[TiO(C6H5O)(OH)3]²⁻(aq), distorted square pyramidal, singlet, ligand bound by 1 phenolic O; ligand, in any protonation state: phenolate by ωB97M-V/SMD//B3LYP-D4 with no outer waters => Ti IAO atomic charge 1.39 e, intrinsic atomic orbital charge on the phenolate ligand -0.69 e, mean q_IAO per OH ligand -0.60 e, IAO partial charge on the oxo oxygen -0.90 e, intrinsic atomic orbital (IAO) charge of the most positive hydrogen 0.373 e